Calculated properties

LDA run on GaV4N3 in #187 finished: modulus of rigidity = 215 GPa, E = 518 GPa